DFT results

r2SCAN+rVV10 predicts that the reaction Si-H + H2 → Si-H + H2 of one molecule with one Si-H bond in silicon-rich amorphous SiN:H network in which H makes up 13% of the atoms (Si52N56H16 cell) (at one 1.49 Å bond picked for a low transition state, with the attacked Si bonded to 1 H, 2 N and 1 Si, and the leaving H to 1 Si, before the molecule comes) (remark: the glass is a bond-switching model) has a Bader charge on the attacked Si atom of 2.19 e and a net atomic charge of the leaving H from Bader analysis of -0.65 e.
r2SCAN+rVV10 predicts that the reaction Si-C + H2S → Si-SH + H-C of one molecule with one Si-C bond in hydrogenated amorphous silicon carbide (a-SiC:H, 42 at.% H, Si40C44H60 cell) (at one 1.86 Å bond picked as typical, with the attacked Si bonded to 1 H and 3 C, and the leaving C to 4 Si at angles of 95°, 104° and 109° to the bond, with the molecule beside it, before it reacts) (remark: the glass is a bond-switching model) has a Bader charge on the attacked Si atom of 2.76 e, a net atomic charge of the leaving C from Bader analysis of -2.69 e, a Bader charge of the molecule-derived S of 0.04 e and a transferred-H Bader charge of -0.02 e.